DFT results

At the r2SCAN+rVV10 level, a Cl atom (bonded to Ge of the surface) of reacted SiH2Cl2 (split into ClH2Si (on Ge) and Cl (on Ge)) on pristine p(2×2)-reconstructed Ge(100) with buckled dimers (adsorbed at an areal density of 0.78/nm²) (remark: other products may be lower) shows a length of the Cl-Ge bond to the substrate of 2.20 angstrom and a z − z(top heavy atom of the adsorbate-free surface) of 1.6 angstrom.
At the PBE0-D3(BJ)//ωB97X-D3(BJ) level, the gas-phase EI fragmentation pathway TaCl4Br + e⁻ → TaCl3Br + Cl⁺ + 2e⁻ (remark: not checked against measurements) shows a thermochemical reaction threshold ΔE(0 K) of 16.59 eV.
According to RPBE//rev-vdW-DF2, the reaction Pt(CH3)2(Cp)* → Pt(CH3)(Cp)* + CH3* on Si-terminated PtSi(011) (axes b < a < c) (remark: this method puts whole depositions too far uphill; the surface itself rearranges) has a reaction energy relative to isolated adsorbed species, without coadsorbate interactions of -1.15 eV.
At the r2SCAN+rVV10 level, the 180° ferroelectric domain wall parallel to (100) in the polar orthorhombic (Pca2_1) phase of HfO2 (keeping the tetragonal pattern, polar layers in register, biaxial ε = -2% transverse to the polar axis) (remark: not checked against measurements) shows an areal energy density of the domain wall of 324.7 mJ/m², a coherent domain-wall motion barrier per step, with O kept in its cation tetrahedron of 84.5 mJ/m², a critical electric field for barrier-free sideways motion of the whole domain boundary at 0 K, with no O leaving its cation tetrahedron of 8.5 MV/cm, a polarization step across the wall, oxygen staying in its cation tetrahedron of 120.4 μC cm⁻² and a dilation across the domain wall of 1 pm.
According to rev-vdW-DF2, N(CH3)2 on Rh(111) has a sum of net atomic Bader charges over the adsorbate of -0.16 e, a work function change upon adsorption at one adsorbate per 1.01 nm² of -0.87 eV and a highest harmonic wavenumber of the adsorbate of 2964 cm⁻¹.
According to r²SCAN, an O atom (bonded to 1 In and 2 Zn; 2.81 Å from the defect) at an O vacancy holding one H (charge -1; as H on metal; the missing O was bonded to 2 Ga and 1 Zn; nearest metals Zn at 1.7 Å, Ga at 1.7 Å, Ga at 2.9 Å, Ga at 3.5 Å and In at 3.8 Å) in InGaZnO4 (amorphous, low density, 4.75 g/cm³) (remark: not checked against measurements; a learned potential made the glass; metals trap two of the electrons, and in HSE06 such forms are almost never as stable as charge +1; without the cell's charged background, about 0.2 eV higher per unit of positive charge; with the core hole its sign may differ) has an initial-state O 1s core-level binding energy shift relative to the O average in the defect-free film of -0.34 eV and an initial-state ΔBE(O 1s) vs. the same atom without the defect of -0.07 eV.
According to HSE06 (partly with r2SCAN force constants) + T-matrix, interstitial O in wurtzite AlN (P63mc) (neutral) (remark: not checked against measurements) has a resonance frequency for phonon scattering of 5.0 THz.
At the r2SCAN-D4//ωB97X-D3(BJ) level, the gas-phase ion-pair formation e⁻ + GaCl3(thf) → GaCl2(thf)⁺ + Cl⁻ + e⁻ (thf: tetrahydrofuran) (remark: not checked against measurements) shows a thermochemical reaction threshold ΔE(0 K) of 7.26 eV.